Simulation summary

Crystal	Case	Functional	Remark	Result
gaseous Mo(CO)4(N2)⁻	doublet, anion of: tetracarbonyl(dinitrogen)molybdenum	ωB97X-D3(BJ)	-	ZPVE 1.099 eV
gaseous MoCl4I⁺	singlet, cation of: tetrachloroiodomolybdenum	ωB97X-D3(BJ)	a ground state's spin is unsure	ZPVE 0.188 eV; lowest harmonic vibrational wavenumber 35 cm⁻¹; largest harmonic wavenumber 459 cm⁻¹
gaseous Si(OtBu)3⁺	singlet, cation of: tris(tert-butoxo)silicon	ωB97X-D3(BJ)	-	ZPVE 10.434 eV
gaseous SiPhF2	name: difluoro(phenyl)silicon	ωB97X-D3(BJ)	-	ZPVE 2.661 eV
gaseous PtF5⁺	triplet, cation of: platinum pentafluoride	ωB97X-D3(BJ)	-	ZPVE 0.320 eV; lowest harmonic vibrational wavenumber 156 cm⁻¹; largest harmonic wavenumber 750 cm⁻¹
gaseous ZrCp(NH2)3	name: triamido(cyclopentadienyl)zirconium	ωB97X-D3(BJ)	-	ZPVE 4.335 eV
gaseous CF2=CFCH=CH2⁺	doublet, cation of: 1,1,2-trifluoro-1,3-butadiene	ωB97X-D3(BJ)	-	ZPVE 1.727 eV
gaseous Ir(acac)(CO)2	name: (acetylacetonato)dicarbonyliridium	ωB97X-D3(BJ)	-	ZPVE 3.593 eV
gaseous ZrCl2(NH2)2⁻	doublet, anion of: diamidodichlorozirconium	ωB97X-D3(BJ)	-	ZPVE 1.374 eV
gaseous HSO2	name: hydridodioxosulfur	ωB97X-D3(BJ)	-	ZPVE 0.448 eV
gaseous IrClBr	name: bromochloroiridium	ωB97X-D3(BJ)	-	ZPVE 0.051 eV
gaseous WO2I2⁻	doublet, anion of: diiododioxotungsten	ωB97X-D3(BJ)	-	ZPVE 0.197 eV; lowest harmonic vibrational wavenumber 60 cm⁻¹; largest harmonic wavenumber 1020 cm⁻¹
gaseous Mo(CO)(PMe3)	name: carbonyl(trimethylphosphine)molybdenum	ωB97X-D3(BJ)	-	ZPVE 3.362 eV
gaseous Zr(CF3)(OMe)3	name: trimethoxo(trifluoromethyl)zirconium	ωB97X-D3(BJ)	-	ZPVE 3.752 eV
gaseous Ir(C2H4)2	name: bis(ethylene)iridium	ωB97X-D3(BJ)	-	ZPVE 2.926 eV
gaseous CuCl	name: copper monochloride	ωB97X-D3(BJ)	-	ZPVE 0.025 eV; harmonic frequency ωe 400 cm⁻¹
gaseous ZrOBr2⁺	doublet, cation of: dibromooxozirconium	ωB97X-D3(BJ)	-	ZPVE 0.123 eV
gaseous W(CO)3(NH3)⁻	doublet, anion of: amminetricarbonyltungsten	ωB97X-D3(BJ)	-	ZPVE 1.718 eV
gaseous IrCp(CO)(NMe3)	name: carbonyl(cyclopentadienyl)(trimethylamine)iridium	ωB97X-D3(BJ)	-	ZPVE 5.942 eV
gaseous LaCl2(NHMe)⁻	doublet, anion of: dichloro(methylamido)lanthanum	ωB97X-D3(BJ)	-	ZPVE 1.465 eV
gaseous Si(OH)3⁺	singlet, cation of: trihydroxosilicon	ωB97X-D3(BJ)	-	ZPVE 1.189 eV; lowest harmonic vibrational wavenumber 303 cm⁻¹; largest harmonic wavenumber 3856 cm⁻¹
gaseous In(iPr)3⁻	doublet, anion of: triisopropylindium	ωB97X-D3(BJ)	-	ZPVE 7.522 eV
gaseous Mo(tBu)Cl5	name: (tert-butyl)pentachloromolybdenum	ωB97X-D3(BJ)	the neutral has a lower form	ZPVE 3.540 eV
gaseous ZnMe2(OMe2)	name: (dimethyl ether)dimethylzinc	ωB97X-D3(BJ)	-	ZPVE 4.158 eV